Within r²SCAN, Ti at the Zr position (site 3 of 3) in HfZr₃C₂N₂ [Pmm2, no. 25] (substitution level 1/12) is found to have a substitutional energy of 0.37 eV.
Pd at the Ir position in Ti₂Ir₂Au [P4/mbm, no. 127] (substitution level 1/12) was studied in LDA (remark: doubtful: it includes the strain energy of another functional's geometry), where its substitutional energy equals 0.21 eV.
P at the O position (site 1 of 2) in Na₅PuO₆ [C2/m, no. 12] (substitution level 1/18) was studied in HSE06 (remark: doubtful: it includes the strain energy of another functional's geometry), where its substitutional energy equals 5.88 eV.
Bi substituting for Sn in Cu10Sn3 [P63/m] (1 in 6) was studied in PBEsol, where its substitutional energy equals 1.07 eV.
As at the Si position (6-fold site) in Nb₁₀Si₇ [P-31m, no. 162] (substitution level 1/14) was studied in PBEsol, where its substitutional energy equals 0.04 eV.
Ga at the Al position in MgZr₆Al [P4/mmm, no. 123] (substitution level 1/4) was studied in HSE06, where its substitutional energy equals -0.12 eV.
Within r²SCAN, Te substituting for P in chalcopyrite CdGeP2 [I-42d] (1 in 16) is found to have a substitutional energy of 1.12 eV.
Ag at the Rh position (11-fold site) in ScRh₆P₄ [P-6, no. 174] (substitution level 1/18) was studied in r²SCAN, where its substitutional energy equals 1.93 eV.